Simulation summary

r2SCAN+rVV10 predicts that rock salt GaN with Ca on 16.7% of the cation sites and Nb on 8.33% of the cation sites (stress-free, one quasi-random Ga36Ca8Nb4N48 cell) has a mean Bader charge of Ga of 1.65 e, a mean Bader charge of Nb of 2.44 e, a mean Bader charge of Ca of 1.47 e and a mean Bader charge of N of -1.69 e.